Calculated properties

1. rhombohedral BaMgTi2O6 [R3m, No. 160]: DFT (PBE) lowest zone-center optical phonon frequency (negative if imaginary) -158.5 1/cm